formula & space group & case & functional & remark & result \\
\hline
an O vacancy near the interface of HfO2/SiO2 on Si(001) & - & 1.7 Å into the amorphous SiO2 from interface 3, the second interface of SiO2 with HfO2, at a site bonded to 2 Si & HSE06 hybrid DFT & one site in one model; one charge is only metastable; this method missed its lab check; includes rebonding & mass-weighted displacement ΔQ between the charge states (+1/0) 10.7 amu^½ Å \\
reaction Ni(CH2CHCH2)(Cp)* → Ni(CH2CHCH2)* + (Cp)* on Ni/Si-terminated NiSi(010) (axes b < a < c) & - & - & rev-vdW-DF2 & this method puts whole depositions too far uphill & reaction energy (each species adsorbed separately) -1.76 eV \\
uncovered Au(111) surface & - & removal of one surface atom as Au(g), simulation cell with a 0.87 nm² cross-section parallel to the surface & rev-vdW-DF2//r²SCAN+rVV10 & not checked against measurements; an upper bound & removal energy (at the easiest site found, with any ligands taken from the surface) 4.09 eV \\
amorphous ternary oxide containing indium and gallium in a mole ratio of 3 to 1 & - & O atom (bonded to 4 In; 3.89 Å from the defect) at an O vacancy holding two H (charge +2; as one H on metal and a hydroxyl; the missing O was bonded to 2 In and 2 Ga; nearest metals Ga at 1.8 Å, In at 2.4 Å, Ga at 2.4 Å, In at 2.4 Å and Ga at 3.4 Å) & r2SCAN meta-GGA & such values missed their lab check; a learned potential made the glass & quadrupole coupling C_Q of ¹⁷O -1.97 MHz; field-gradient asymmetry η 0.78 \\
a 6-layer stack of WS2 in AbA CaC AbA BcB CaC AbA stacking & - & sites lettered from the bottom, anions in capitals & HSE06 on r²SCAN+rVV10 geometries & not checked against measurements & valence band maximum relative to the vacuum above (at Γ) -5.601 eV; share of the valence band maximum on layer 1 from the bottom 0.00 %; share of the valence band maximum on layer 2 from the bottom 4 %; share of the valence band maximum on layer 3 from the bottom 14 %; share of the valence band maximum on layer 4 from the bottom 32 %; share of the valence band maximum on layer 5 from the bottom 38 % \\
amorphous ternary oxide containing gallium and zinc in a mole ratio of 2 to 1 & - & O atom (neighbours Ga at 1.83 Å (which has 5 O), Ga at 1.92 Å (4 O), Zn at 1.99 Å (5 O); 2.48 Å from the defect) at interstitial H (charge -1; as H on metal; nearest metals Ga at 1.7 Å, Ga at 1.8 Å, Zn at 2.7 Å, Zn at 3.0 Å and Ga at 3.1 Å) & HSE06 on r²SCAN geometries & such values missed their lab check; a learned potential made the glass; usually not the lowest form at this charge & quadrupole coupling C_Q of ¹⁷O 4.84 MHz; field-gradient asymmetry η 0.32 \\
α-quartz SiO2 & - & O vacancy complexed with an Al-on-Si substitution, M_tot = 1 μ_B at q = 0, M_tot = 0 μ_B at q = -1 & r2SCAN meta-GGA & one charge is never the lowest (negative U); this method missed its lab check & transition level above valence band (0/-1) 2.81 eV; transition level below conduction band (0/-1) 3.80 eV \\
fluorine-terminated anatase TiO2(101) (5.2 terminal F/nm², 5.2 bridging F/nm²) & - & C atom (bonded to 3 H and C; C-C 1.49 Å) of intact adsorbed acetylacetone (enol), 0.86 nm⁻² coverage & r²SCAN on r²SCAN+rVV10 geometries & a bond of the surface opens & Bader charge of C (ground state) 0.00 e; Bader charge of C (with the core hole, counting its charge) -1.12 e; adsorbate's gain of Bader electrons with the core hole (which overstates the charge transfer) 0.14 \\
Hf & P6_3/mmc, hexagonal & Sn diffusion by exchange with a vacancy, Hf-site substitutional–vacancy pair, vacancy also on the Hf site & PBEsol on r²SCAN geometries & the same calculation in r2SCAN missed its lab check on differences between solutes & activation energy of diffusion with equilibrium vacancies 3.17 eV; activation energy of diffusion at a fixed vacancy concentration 0.81 eV \\
hydroxylated (-111) surface of monoclinic HfO2 (2.3 terminal OH/nm², 2.3 bridging OH/nm², 2.3 H2O/nm²) & - & surface O atom (bonded to H and Hf, and to Al of the adsorbate; 0.2 Å below the adsorbate-free surface's top heavy atom) beside the adsorbed product of the step O-H* + AlMe3 → O-AlMe2* + CH4, 0.76 nm⁻² coverage & PBEsol ΔSCF on r²SCAN+rVV10 geometries & its lab check passed, but had no case like this; the product may have lower forms & core-level O 1s binding energy (from the vacuum level of the adsorbate-free surface, calibrated to one measured line) 536.92 eV; core-level O 1s binding-energy shift (relative to the substrate's own line) 2.03 eV \\
second transition state in the aqueous cleavage of the Si-O bond of Si(OH)3-OSi(CH3)3 (a cluster model of a silylated oxide or low-k film) by HF with H3O⁺ & - & 3 further explicit waters, etchant at 1 mol/L, its parts already together, associative path; at this point: H transfer & B3LYP-D4/C-PCM & - & Si-O distance (bond to the leaving group) 1.774 Å; magnitude of the imaginary frequency 535 cm-1 \\
gaseous TiCpF & - & name: (cyclopentadienyl)fluorotitanium & G0W0@ωB97X-D3(BJ)//ωB97X-D3(BJ) & not checked against measurements & binding energy of occupied level 1 (counted from the highest, with levels of like energy grouped) 6.6 eV; binding energy of occupied level 2 (counted from the highest, with levels of like energy grouped) 7.8 eV; binding energy of occupied level 3 (counted from the highest, with levels of like energy grouped) 9.5 eV; binding energy of occupied level 4 (counted from the highest, with levels of like energy grouped) 13.3 eV; binding energy of occupied level 5 (counted from the highest, with levels of like energy grouped) 13.6 eV; binding energy of occupied level 6 (counted from the highest, with levels of like energy grouped) 14.1 eV \\
amorphous In-Ga-Zn oxide (In:Ga:Zn = 2:3:1) & - & Ga atom (bonded to 4 O at 1.83 to 1.88 Å) (the lower in coupling of 2 such), defect-free, quenched sample 5 & HSE06 on r²SCAN geometries & such values missed their lab check; a learned potential made the glass & quadrupole coupling C_Q of ⁷¹Ga -15.5 MHz \\
alpha-Al2O3 & R-3c & Ge on Al's site next to a vacancy of O, net spin 0 μB at charge +3 and 1 μB at charge +2, in a metastable form at charge +3 & HISS & one charge is never the lowest (negative U); the pair isn't bound at some charges; this method missed its lab check & transition level above valence band (+3/+2) 2.98 eV; transition level below conduction band (+3/+2) 6.46 eV \\
Ta-substituted α-Ga2O3 (R-3c, 1.56% Ta on the Ga site, 6.5×10²⁰ cm⁻³) & - & dopants neutral and periodically arranged, cell fixed at undoped r2SCAN, Wyckoff site symmetry 1, no SOC & r2SCAN meta-GGA & not checked against measurements; another form is close in energy, and other methods may prefer it & share of the conduction band edge on Ta 0.3 %; spin splitting of the conduction band edge (minority minus majority) 0.008 eV \\
Ru & P6_3/mmc, hexagonal & ordered alloy with Zn on 1 of 16 Ru sites, charge-neutral Ru15Zn cell with P-6m2 symmetry, under [0001] uniaxial tensile stress, remaining stresses zero & GGA-PBEsol & - & true tensile stress (at 13.8% tensile strain) 34.2 GPa; true tensile stress (at 15% tensile strain) 34.1 GPa; true tensile stress (at 17.5% tensile strain) 32.9 GPa \\